Calculated properties

Calculations on peroxyacetic acid/HF oxidation of the Si-Si bond in the silicon cluster model SiH(SiH$_{3}$)(OH)-SiH$_{3}$, in water (3 extra explicit H2O, preassociated etchant at 1 mol/L, multistep oxidation) with ωB97M-V/C-PCM//B3LYP-D4 (remark: this method missed its lab check) yield a Gibbs energy barrier at 25 °C (largest rise from the reactants or any minimum reached first) of 85.9 kJ/mol and a log10 of the Eyring rate per bond in s⁻¹ (25 °C, 1 mol/L of preassociated etchant) of -2.3.
Calculations on a C atom (bonded to N and 3 C; C-N 1.52 Å, C-C 1.53 Å) of intact adsorbed SiH2(NHtBu)2 on a-InGaZnO$_{4}$ with OH coverage of 6.9 nm⁻² (adsorption density 0.43 nm⁻²) with r²SCAN on r²SCAN+rVV10 geometries (remark: one small patch, and a learned potential made the glass; the surface is metastable, as it has a lower form; a bond of the surface opens) yield a Bader charge of C (ground state) of 0.32 e, a Bader charge of C (with the core hole, counting its charge) of -0.74 e and an adsorbate's gain of Bader electrons with the core hole (which overstates the charge transfer) of 0.15.
With DD-RSH-CAM, we obtain for a Re-for-Al substitution in rhombohedral lanthanum aluminate (space group #167) a distance from the Re atom to its nearest neighbour, O (charge +4) of 1.84 Å, a displacement of the Re atom from the lattice site (charge +4) of 0.00 Å, a distance from the Re atom to its nearest neighbour, O (charge +3) of 1.83 Å, a displacement of the Re atom from the lattice site (charge +3) of 0.00 Å, a distance from the Re atom to its nearest neighbour, O (charge +2) of 1.91 Å and a displacement of the Re atom from the lattice site (charge +2) of 0.00 Å.
Calculations on the band of the symmetric C-H stretch of CH3 bonded to Si (one mode per cell) at the reacting site after the step SiH3CH3(g) → SiH2CH3* + H* (at two bonded surface atoms (bare Ge and bare Ge)) on otherwise H-terminated Ge(110) (1.4 nm² surface cell) with r²SCAN+rVV10 (remark: not checked against measurements; the product may have lower forms) yield an infrared intensity (per cell, field normal to the surface) of 1.9 km/mol.
With HSE06 on r²SCAN geometries, we obtain for a Zn atom (bonded to 4 O at 2.00 to 2.05 Å) in amorphous In-Ga-Zn oxide (In:Ga:Zn = 1:2:1) (defect-free, quenched sample 7) (remark: such values missed their lab check; a learned potential made the glass) a quadrupole coupling C_Q of ⁶⁷Zn of 10.2 MHz.
Calculations on GaInSSe$_{2}$ in a single α-In$_{2}$Se$_{3}$-type layer with bottom-up stacking Se, Ga, S, In, Se (polar initial geometry, 4-coordinated metal lower and 6-coordinated metal upper, then relaxed) with r²SCAN+rVV10 yield a lattice constant of 3.876 Å.
Calculations on the band of the rock of CH3 bonded to C (mixed with the twist of CH2 bonded to C and Mo; the higher in wavenumber of 2 such; one mode per cell) at the reacting site after the step O-MoCl4* + BEt3 → O-MoEtCl3* + BEt2Cl (earlier: MoCl5 binds at O-H and loses Cl as HCl) on Q³ α-cristobalite SiO$_{2}$(101) surface (4.9 SiOH nm⁻²) (1.6 nm² surface cell) with GGA-PBEsol (remark: not checked against measurements; the product may have lower forms) yield an infrared intensity (per cell, field normal to the surface) of 0.0 km/mol.
With r²SCAN ΔSCF, we obtain for Cd on Ga's site next to Si on Ga's site in zinc-blende GaP (space group F-43m) (charge 0, atom: Cd with 4 P at 2.49 to 2.53 Å, part of the defect) (remark: such values missed their lab check, which had only other elements; one k-point can split like atoms by about 0.3 eV) a core-level Cd 3d binding-energy shift (relative to Cd on Ga's site at charge -1) of 0.35 eV, an initial-state part of the Cd 3d shift (relative to Cd on Ga's site at charge -1) of 0.35 eV and a final-state (screening) part of the Cd 3d shift (relative to Cd on Ga's site at charge -1) of 0.00 eV.
Calculations on the etch step F2(g) → F (on the site's neighbour Si) + F (on the site's neighbour Si), with the surface's Si-Si and As-Si parted (the first reaction of F2 near the Si-Si back bond of (*Si)2(*SiH)SiH; doped with As; As in place of a subsurface Si, two bonds from the site) on Si(100)-(2×1), with one H on each dimer atom (1.18 nm² cell) with RPBE//r²SCAN+rVV10 (remark: not checked against measurements; a state is metallic, and so sensitive to the k-mesh; for very heavy doping, and the dopant's effect is uncertain by about 0.1 eV) yield a reaction energy (from the separated reactants to the product) of -6.26 eV.
With r²SCAN+rVV10//rev-vdW-DF2, we obtain for the reaction SiH3Cl* → SiH3* + Cl* on Ru/Si-terminated CsCl-type RuSi(110) precovered with 3.1 PF3 per nm² (0.97 nm² cell) (remark: the same calculation in rev-vdW-DF2 missed its lab check on clean surfaces' barriers; the barrier may be too high, as the path starts above the reactants' lowest state) a reverse activation barrier from the separately adsorbed products of 0.71 eV, an energy of the transition state relative to the gas-phase reactant of -0.64 eV and an energy of the transition state less that on the clean surface, both relative to the gas of 0.39 eV.
Calculations on an MFM capacitor at 0 V (ferroelectric: Pca21 Hf$_{0.5}$Zr$_{0.5}$O$_{2}$ (111), both electrodes: Ir (111)) (6 cation planes thick, ordered alloy, fcc Ir strained to fit the film, abrupt single-domain model, polarization counted from cubic fluorite, with 1/2 O removed for each outermost cation at its top interface, polarized away from the top interface) with r²SCAN+rVV10 (remark: not checked against measurements; includes any change in the interface's reconstruction) yield an energy change from the stoichiometric interface (relative to O2 at 0 K, uncorrected) of 3.16 eV per O removed.
Calculations on the reaction H2O* + I* → HI* + OH* on Sc/Si-terminated ScSi(010) (axes c < a < b) with rev-vdW-DF2 yield a O-H distance in the transition state (breaking bond) of 2.74 Å, a H-I distance in the transition state (forming bond) of 1.68 Å, a magnitude of the transition state's imaginary frequency (rigid slab) of 43 cm-1, a net Bader charge on the adsorbate in the transition state of -0.88 e and a zero-point correction to the forward barrier of -0.13 eV.